DFT results

Task: estimate the LDA on r2SCAN geometries result for slip by 1/2[1-10] on (111) in InP [F-43m] (in the glide set) (remark: not checked against measurements).
Answer: unstable stacking fault energy γ_usf with in-plane relaxation also allowed 1166 mJ/m²

Q: What does RPBE on r2SCAN geometries give for the γ-line for a rigid shift of 1/3[1-100] on the (0001) plane of hexagonal hafnium (Hf) [P63/mmc] (under 3% compressive strain along the plane's normal, counting the work against that constant stress) (remark: not checked against measurements)?
A: The unstable stacking fault energy γ_usf with relaxation only normal to the slip plane is 501 mJ/m² and the generalized stacking fault energy (GSFE) at the end of the slip path, relaxed only normal to the fault plane is 351 mJ/m².